DFT results

With r²SCAN+SOC, we obtain for Ta substituting for Nb (4-fold site) in SrNb5O8 (space group P4/m) (1 in 10) a density of electronic states g(E) within roughly 0.4 eV on either side of the Fermi level of 0.167 states/eV per atom. Calculations on the zirconium cobalt phosphide ZrCo$_{2}$P$_{2}$ (space group Fmmm) with PBEsol+DMFT yield a maximum PM-phase persistent d-shell moment of 0.278 μ_B, a maximum equal-time d-shell moment of 1.345 μ_B and a quasi-particle mass in units of the bare band mass of 1.465. With PBEsol+SOC, we obtain for a thin (10$\bar{1}$0)-oriented layer of lanthanum indium antimonide La$_{6}$In$_{2}$Sb (about 8 Å thick, orientation given in the ordered crystal's axes, with gallium in place of the outermost indium) a work function φ of 2.98 eV. Calculations on a neutral Bi antisite on the Sb site in silver bismuth antimonide Ag$_{4}$BiSb (space group F$\bar{4}$3m) (vs. pure elements, 48 atoms/cell) with HSE06 (remark: doubtful: it includes the strain energy of another functional's geometry) yield an energy of formation of -0.28 eV. Calculations on a neutral missing Sb atom (site 1 of 2) in AsB$_{7}$P$_{4}$Sb$_{2}$ (space group Cm) (vs. pure elements, 28 atoms/cell) with GGA-PBEsol yield an energy of formation of 3.92 eV. With LDA, we obtain for the (100) surface of BaSr2Pd2 (space group Cmc21) (4.5 Å film) (remark: doubtful: it includes the strain energy of another functional's geometry) a surface energy per unit area of 0.80 J m⁻². Calculations on Ag4AlInGa2S8 (space group C2/m) with GGA-PBEsol yield a mean atomic volume of 20.7 Å3/atom. Calculations on a neutral missing Mn atom in Ta-Nb-Mo-Mn compound TaNbMoMn (space group F$\bar{4}$3m) (vs. pure elements, 32 atoms/cell) with r²SCAN yield an energy of formation of 2.71 eV.